First-principles data

ordered CaBr0.5Cl3.5 [P1] / PBEsol / volume 26.6 Å³ per atom
Sr2Mg3O5 [Immm] / HISS / volume 12.7 Å³ per atom